Simulation summary

| crystal | symmetry | functional | absorption cross section per unit volume of a small sphere in water from 400 to 700 nm [μm²/μm³] | absorption cross section per unit volume of a small sphere in water from 700 to 1350 nm [μm²/μm³] |
|---|---|---|---|---|
| Rh3Al5 | Cmmm | r²SCAN | 15 | 7.6 |